Simulation summary

PBEsol predicts that a (11-20) slab of Sr2N (distrontium nitride) in R-3m (3.8 Å thick film) has a work function φ of 1.9 eV.